Simulation summary

intermetallic MoAl5 (R-3c), Ag on the Mo site, Ag doping level: 12.5%; LDA; electronic density of states near the Fermi level (within about 0.4 eV) 0.320 states/eV per atom